Calculated properties

compound	space group	theory	formation energy [eV per atom]
Li10Zn8N9	P31m	r2SCAN	-0.38